Pd5CuSe8 [I-4m2], neutral C_i center, calculated in a cell of 28 atoms by GGA-PBEsol → N(E) within ~0.4 eV of E_F 0.471 states/eV per atom
In5GaAlP7 [R3m], neutral Al_P center (site 3 of 7), calculated in a cell of 42 atoms by r²SCAN → average outward displacement of the defect's nearest neighbors 0.100 angstrom, largest displacement of a host atom 0.249 angstrom
HgZn4S2Te3 [Cm], Au_Zn center (site 1 of 4), sublattice concentration 1/12 by r²SCAN+D3(BJ) → calculated largest gap near E_F 0.693 eV, calculated energy gap between occupied and unoccupied states 0.000 eV
Sc3Zr [P-6m2], (11-20) surface, 9.8 Å film by HSE → N(E) within ~0.2 eV of E_F 1.063 states/eV per atom
Nb2W2Ge3Si5 [Pmm2], neutral V_Ge center (site 3 of 3), pure-element reservoirs, 24-atom supercell by r²SCAN → formation enthalpy 2.63 eV
WRh3Al2(110) surface [P4/mmm], 12.1 Å thick film by HSE (remark: doubtful: it includes the strain energy of another functional's geometry) → surface energy per unit area 2.46 J/m^2
InGa3Al3Sb7 [R3m], Si_Sb center (site 6 of 7), sublattice concentration 1/28 by r²SCAN → calculated largest gap near E_F 0.541 eV, calculated energy gap between occupied and unoccupied states 0.000 eV
Y2ZnAl [Amm2], neutral Zn_Al center, pure-element reservoirs, 24-atom supercell by GGA-PBEsol → formation enthalpy 0.21 eV